DFT results

formula; symmetry; theory; remark; result
La6InSe5; C2/m, No. 12; r2SCAN+rVV10; -; E_form -1.98 eV atom⁻¹
Pa2FePt3Si4; P-4m2, No. 115; DFT (r2SCAN); -; calculated Eg^SOC 0.00 eV
CaLaO2(O2); Cm, No. 8; r2SCAN shifted to the HSE06 gap; -; "calculated absorption onset relative to the band gap 0.27 eV; absorption threshold for vertical transitions at α = 10 μm⁻¹ 2.08 eV; direct optical absorption coefficient α at λ = 589 nm 15 per μm; ideal solar conversion efficiency of a 0.5 micron thick PV cell without phonon-assisted absorption 19.5 %"
Ag4AuZn4; I4/mmm, No. 139; DFT (r2SCAN); -; mean atomic volume 15.8 A^3/atom
PuHBr2; P63/mmc; r2SCAN+rVV10; -; absolute local spin moment on Pu including SOC 4.13 μB
uranium dodecaboride; Fm-3m, No. 225; DFT (r2SCAN); -; "unscreened Drude plasma frequency ħω_p 2.66 eV; solar absorptivity of the opaque material 53 %; visible transmittance T_vis at a film thickness of 10 nm 32 %; average imaginary part of the interband relative permittivity (800–2500 nm) 23"
SrPtSn4; Cmcm, No. 63; DFT (r2SCAN); -; "orbital-resolved DOS at EF for Sr 4d (eV⁻¹ per Sr atom) 0.27; orbital-resolved DOS at EF for Pt 5d (eV⁻¹ per Pt atom) 0.24; orbital-resolved DOS at EF for Sn 5s (eV⁻¹ per Sn atom) 0.087; orbital-resolved DOS at EF for Sn 5p (eV⁻¹ per Sn atom) 0.39"
Nb4VSi3; I4/mcm, No. 140; DFT (r2SCAN); -; bulk resistivity times mean free path along the axis where the product is largest 26.5 ×10⁻¹⁶ Ω m²
ScInSe3; Cmc21, No. 36; r2SCAN+rVV10 shifted to the HSE06 gap; -; "calculated absorption onset relative to the band gap 0.64 eV; absorption threshold for vertical transitions at α = 10 μm⁻¹ 2.57 eV; direct optical absorption coefficient α at λ = 589 nm 3.9 per μm; ideal solar conversion efficiency of a 0.5 micron thick PV cell without phonon-assisted absorption 15.0 %"
Zr3Pd12Ag; P4/mmm, No. 123; DFT (r2SCAN); -; "C11 245 GPa; C12 137 GPa; C13 140 GPa; C33 238 GPa; C44 91.2 GPa; C66 97.7 GPa"
Ca2MgIr2; C2/c; DFT (r2SCAN); -; net magnetic moment μ 0.10 μ_B/atom
CeCmPo6; Amm2, No. 38; r2SCAN+rVV10; -; net magnetisation 0.00 μB per formula unit
Ta3Nb4Au2; C2/m; DFT (r2SCAN); -; Fermi-level density of states 0.85 per eV per atom
CaPt2AuO6; Cmmm, No. 65; DFT (r2SCAN); -; "number of 5d electrons per platinum atom in filled states 7.8; band center ε_5d − EF of occupied Pt states -4.48 eV; number of 5d electrons per gold atom in filled states 8.9; band center ε_5d − EF of occupied Au states -5.55 eV; number of 2p electrons per oxygen atom in filled states 5.0; band center ε_2p − EF of occupied O states -5.15 eV"
TbYCr2O8; F222, No. 22; r2SCAN+U; 4f levels left out; "E_hull 0.0 meV/atom; crystal density 5.02 g cm⁻³; net magnetisation without the 4f contribution 2 μB per formula unit"
Ca4SiSb; P4/mmm, No. 123; DFT (r2SCAN); metallic, and in good metals electrons carry most of the heat; "Pugh's ductility index (B/G) 1.58; longitudinal speed of sound 5.15 km/s; shear sound velocity 3.02 km/s; Debye sound velocity vD 3.35 km/s; Debye temperature (ΘD) 314 K; minimum lattice contribution to the thermal conductivity 0.62 W m-1 K-1"
Mg2Rh4Pt2B; I4/mmm; DFT (r2SCAN); -; "interband ε2 at 0.5 eV 116; interband ε2 at 0.75 eV 78; interband ε2 at 1 eV 54; interband ε2 at 1.25 eV 32; interband ε2 at 1.5 eV 21; interband ε2 at 2 eV 17"
PuZn3As3; R-3, No. 148; DFT (r2SCAN); -; "centroid of the occupied As 4s PDOS (E_VBM = 0) -11.32 eV; number of 4p electrons per arsenic atom in filled states 4.3; centroid of the occupied As 4p PDOS (E_VBM = 0) -3.14 eV"
AuRu(PO4)2; P-1; DFT (r2SCAN); -; "Vzz at the Ru nucleus 14.7 ×10²¹ V/m²; quadrupole asymmetry parameter for ruthenium 0.86; absolute value of the nuclear quadrupole coupling constant of ruthenium 163 MHz; frequency of the uppermost Ru NQR line 44.2 MHz; Vzz at the P nucleus -2.50 ×10²¹ V/m²; quadrupole asymmetry parameter for phosphorus 0.60"
VZnGa; P4/nmm, No. 129; DFT (r2SCAN); -; "plasma frequency ωp 3.55 eV; root mean square (RMS) electron velocity on the Fermi surface 3.86 ×10⁵ m/s; ρλ 18.2 ×10⁻¹⁶ Ω m²; plasma frequency along the direction where it is lowest 2.61 eV; ħω_p (max) 3.93 eV; ρλ along the most favorable axis 15.4 ×10⁻¹⁶ Ω m²"
GdFe4B; P6/mmm, No. 191; DFT (r2SCAN); -; "unscreened Drude plasma frequency ħω_p 3.23 eV; lowest of the three principal unscreened plasma energies 2.51 eV; lowest plasmon frequency 15.90 eV; Q_LSP (−ε′/ε″) at 633 nm 0.00; solar absorptivity of the opaque material 42 %; visible transmittance T_vis at a film thickness of 10 nm 21 %"
Ca2Pd21Si6; Fm-3m, No. 225; DFT (r2SCAN); -; incompressibility 157 GPa
YMn9Si4; I4/mcm, No. 140; DFT (r2SCAN); -; "orbital-resolved DOS at EF for Y 4d (eV⁻¹ per Y atom) 0.52; orbital-resolved DOS at EF for Mn 3d (eV⁻¹ per Mn atom) 0.64; orbital-resolved DOS at EF for Si 3p (eV⁻¹ per Si atom) 0.20"
Y3Al2Sn2; Immm, No. 71; DFT (r2SCAN); -; Fermi-level density of states 0.59 per eV per atom